## SrMgGa4 intermetallic in P6/mmm, No. 191
SevenNet-0 (machine-learned potential) results
GH: 7.97 GPa
Young's modulus (Voigt–Reuss–Hill average): 22.30 GPa
elastic stiffness coefficient c11: 48.73 GPa
elastic stiffness coefficient c12: 34.09 GPa
elastic stiffness coefficient c13: 29.92 GPa
elastic stiffness coefficient c33: 45.94 GPa

## calcium gold nitride (Ca2AuN) in Cmcm, No. 63, (110) slab, 3.4 Å film
DFT (PBEsol) results
E_vac − E_VBM: 2.65 eV

## In3GaPSb3 in R3m, (11-20) surface, 11.1 Å film
hybrid DFT (HSE06) results
electron affinity (EA): 3.83 eV

## Sc2Bi2Se4TeS in C2/m, No. 12
hybrid DFT (HSE06) results
computed VBM–CBM gap: 1.46 eV

## YAgSn intermetallic in P6_3mc, No. 186, (10-10) slab, 8.1 Å film
hybrid DFT (HSE06) results
N(E) within ~0.2 eV of EF: 0.281 states/eV per atom

## copper indium aluminum selenide (Cu2InAlSe4) in I-42m, No. 121
DFT (PBEsol) results
elastic stiffness coefficient c44: 34.35 GPa
Poisson's ratio (Hill): 0.336
longitudinal sound speed in the polycrystalline material: 4.364 km s⁻¹
polycrystalline shear wave velocity: 2.167 km s⁻¹
Debye temperature from elastic wave velocities: 255.8 K

## Pt3Pd3Zn intermetallic in P6_3/m, No. 176, Pt_Zn[0], 28-atom cell, from the pure elements
DFT (r2SCAN) results
defect formation enthalpy ΔHf: 1.25 eV

## CdHg2C3N6 in C2/m, No. 12
DFT (PBEsol) results
remark: doubtful
mean clamped-ion dielectric constant: 6.063
polarization-averaged long-wavelength refractive index: 2.462

## titanium silver fluoride (TiAg2F8) in P-3m1, No. 164
HSE12s results
computed VBM–CBM gap: 0.00 eV

## calcium silver zinc phosphide (Ca2AgZn2P3) in P6_3/mmc, No. 194, V_Ag[0], 48-atom cell, from the pure elements
hybrid DFT (HSE06) results
remark: doubtful: it includes the strain energy of another functional's geometry
defect formation enthalpy ΔHf: 0.15 eV

## Hf2RhAu3 intermetallic in P4mm, No. 99, Rh_Au[0] (next to 5 Au and 5 Hf), 24-atom cell
DFT (LDA) results
N(E) within ~0.4 eV of EF: 0.383 states/eV per atom

## Y5InGa2 intermetallic in Fmmm, No. 69, Hg_In, 1 in 4
DFT (r2SCAN) results
cell parameter a: 10.92 Å
lattice constant b: 10.92 Å
c-axis lattice parameter: 14.43 Å
doped-site bond distance d_avg, averaged over the 10 nearest neighbours: 3.305 Å
change in average atomic volume: -0.412 %

## Hf3MnIr2 intermetallic in P4/mmm, No. 123, (110) slab, 4.6 Å film
DFT (PBEsol) results
specific surface energy: 1.98 J/m²

## SnSi7Ge8 in P3m1, No. 156
DFT (r2SCAN) results
cell parameter a: 7.907 Å
c-axis lattice parameter: 6.531 Å

## hexagonal CrSi2, Cd_Si, 1 in 18
DFT (PBEsol) results
remark: doubtful
ΔE_sub: 3.02 eV

## Co2Ni intermetallic, slab cut parallel to the (001) plane, about 10 Å thick ({100} on the underlying cubic axes)
DFT (PBEsol) results
total magnetic moment per atom: 1.37 μ_B/atom

## Ba3CaTe4 in Cmmm
hybrid DFT (HSE06) results
ΔHf: -1.96 eV atom⁻¹

## Au3In2Sn intermetallic, slab cut parallel to the (010) plane, about 8 Å thick (on the ordered crystal's own axes), with Sb for the outermost In
DFT (PBEsol) results
average nearest-neighbor distance: 2.744 Å
thickness d from the bottommost to the topmost atom: 6.391 Å
nearest-neighbour distance from a substitution site to the rest of the slab: 2.723 Å

## Ni5SiSe2, two-dimensional (2D) nanosheet
SCAN+rVV10 results
work function Φ: 4.79 eV

## Li4Zn2SiGeS8 in C2, No. 5
DFT (PBEsol) results
computed VBM–CBM gap: 2.83 eV

## Fe3Al2Si3 in P-1, Te substituting for Al (13-fold site), 1 in 8
DFT (r2SCAN) results
remark: doubtful
computed occupied-unoccupied gap: 0.106 eV

## 211 MAX phase V2AlC, Hf_V, 1 in 16
DFT (PBEsol) results
ΔE_sub: 0.34 eV

## SnPtS2Te2 in P3m1, No. 156, Cl_S (site 1 of 2), 1 in 8
rVV10 results
remark: doubtful: it relaxed to a cell whose proportions differ from the given one's by over 8%
ΔE_sub: -0.71 eV

## Y4CuAg3Se8 in P3m1
DFT (r2SCAN) results
ΔHf: -1.42 eV atom⁻¹

## calcium platinum arsenide (CaPtAs) in P-6m2, No. 187, (11-20) slab, 10.5 Å film
r²SCAN+rVV10 results
work function Φ: 4.15 eV

## TaPt2 intermetallic in Immm, No. 71, (001) slab, 12.7 Å film
DFT (PBEsol) results
N(E) within ~0.2 eV of EF: 0.846 states/eV per atom

## lithium iron lead oxide (LiFePb2O6) in R3, No. 146
MS-B86bl results
remark: doubtful: the cell isn't fully relaxed
N(E) within ~0.4 eV of EF: 0.327 states/eV per atom
spin polarisation of the electronic states near the Fermi level: -77.73 %
largest on-site spin moment: 1.297 μ_B

## Zr3FeCu in C2/m, (100) surface, 15.7 Å film
hybrid DFT (HSE06) results
computed VBM–CBM gap: 0.00 eV

## Zn2Hg3S2Te3 in Cm, No. 8
PBE0-1/3 results
computed VBM–CBM gap: 0.54 eV

## In6GaSb7 in C2/m, Hg substituting for In (site 1 of 3), 1 in 18
DFT (r2SCAN) results
cell parameter a: 13.99 Å
lattice constant b: 4.259 Å
c-axis lattice parameter: 12.99 Å
doped-site bond distance d_avg, averaged over the 6 nearest neighbours: 3.080 Å
change in average atomic volume: -0.039 %

## Pt3BSi8P6 in P1, close pair
DFT (PBEsol) results
remark: doubtful: this method may have relaxed the cell to another structure than the given one
pairwise interaction energy ΔE_int (positive = repulsive): 0.180 eV

## strontium calcium sulfide (Sr3CaS4) in Cmmm, No. 65
DFT (r2SCAN) results
GH: 36.57 GPa
Young's modulus (Voigt–Reuss–Hill average): 89.60 GPa
Poisson's ratio (Hill): 0.225
longitudinal sound speed in the polycrystalline material: 5.529 km s⁻¹
polycrystalline shear wave velocity: 3.294 km s⁻¹
Debye temperature from elastic wave velocities: 363.9 K